Calculations on Mn2HfSe4 in P4122 with DFT (r2SCAN) yield an energy above the convex hull of 42 meV atom⁻¹, an atomisation energy per atom of 4.44 eV atom⁻¹, a crystallographic density D_x of 5.97 g/cc and a ΔH_f (incl. SOC) of -1.159 eV atom⁻¹. With DFT (r2SCAN), we obtain for ordered Hf0.5Zr0.5Zn2 in #71 a mean atomic volume of 17 Å³/atom. With DFT (r2SCAN), we obtain for Cr3AlC2 in #194 an average net Bader charge per Cr atom of 0.99 e, an average net Bader charge per Al atom of 0.06 e and an average net Bader charge per C atom of -1.51 e. Calculations on LuInO3 in P63cm with DFT (r2SCAN) yield an indium 5p occupation number per atom of 0.7, an In 5p-band center vs. VBM (occupied states) of -3.19 eV, an oxygen 2p occupation number per atom of 4.9 and an O 2p-band center vs. VBM (occupied states) of -2.03 eV. With r²SCAN+U, we obtain for Mn2(AsO4)(OH) in Pnnm an EFG V_zz (H) of 4.31 ×10²¹ V/m², a η_Q(H) of 0.02, a H quadrupolar coupling magnitude of 0.298 MHz, a highest H NQR frequency of 0.225 MHz, an EFG V_zz (As) of -1.64 ×10²¹ V/m² and a η_Q(As) of 0.92. With r²SCAN+rVV10 shifted to the HSE06 gap, we obtain for Ba3TaAs3O in #62 a refractive index along the a axis at 589 nm of 2.94, a n_b(589 nm) of 3.87 and a refractive index n in the crystallographic c direction at λ = 589 nm of 3.75. Calculations on Y2Zr4In3N3 in C2/c with DFT (r2SCAN) yield a mean Bader atomic volume of yttrium of 15.7 Å^3, a mean Bader atomic volume of zirconium of 15.2 Å^3, a mean Bader atomic volume of indium of 29.8 Å^3 and a mean Bader atomic volume of nitrogen of 13.7 Å^3. Calculations on AcScNpO6 in #163 with DFT (r2SCAN) yield a saturation magnetization of 0.082 T.